Calculated properties

DFT-r2SCAN gives the (10-10) surface plane of NiK2C2 [P-3m1] (remark: on (10−10), next to Ni) a ΔE‡_diss from H2(g) (r²SCAN) of 0.16 eV, a H2 dissociation barrier relative to the adsorbed molecule at the r2SCAN level of 0.23 eV, a r2SCAN saddle-point energy for H2 dissociation of 0.16 eV and a final-state energy for H2 dissociation onto adjacent sites (r2SCAN) of 0.12 eV.

DFT-r2SCAN gives W [Pm-3n] a modulus of rigidity (G) of 145 GPa and a modulus of elasticity of 377 GPa. In experiments on W (bcc, Im-3m), the shear modulus is 152 GPa and the Young's modulus is 410 GPa (293 K).

DFT-r2SCAN predicts that BaFeO2 [P4/mmm] has an E_form of -2.1 eV atom⁻¹.

DFT-r2SCAN gives the (010) surface of Ni3Te [Cmcm] (slab: large) a DFT-r2SCAN NH3 adsorption energy of -0.76 eV.

DFT-r2SCAN gives Al2Pt5Hf [I4/mmm] an E_form of -1.1 eV atom⁻¹.

DFT-r2SCAN gives the (001) surface plane of Au4Ti4N3 [P4/mmm] a specific surface energy of 0.5 J m-2.

DFT-r2SCAN gives Pa2ThCaO8 [P4/mmm] a computed minimum vertical gap between the valence and conduction bands of 3.08 eV.

DFT-r2SCAN predicts that Nb12TaBa4RbO22 [I4mm] has a net magnetization of 0.0 Bohr magnetons per atom.